Pd4Cu3YO12 (space group Im-3, no. 204)
functional: r²SCAN+U
number of 2p electrons per oxygen atom in filled states: 4.9
barycentre of the filled part of the O 2p band referenced to the Fermi energy: -4.22 eV